compound & symmetry & functional & result \\
\hline
orthorhombic Ag$_2$SbGaTe$_4$ & Ama2 & HSE & calculated energy band gap 0.19 eV \\
trigonal Zn$_2$CdMgTe$_4$ & P3m1 & HSE & volume per atom 31.7 Å³/atom \\